First-principles data

Crystal; System; Theory; Remark; Isotropic ¹¹⁹Sn hyperfine coupling a [MHz]; Axial ¹¹⁹Sn hyperfine coupling b (A∥ = a + 2b) [MHz]
rutile O2Sn; N_O-N_O associate, charge -1, spin 1/2, about Cs symmetry, nucleus: Sn with 6 O at 2.04 to 2.07 Å, 4.7 Å from the atom with the most spin; PBEsol on HSE06 geometries; the isotropic part lacks core polarization; 29.5; 0.50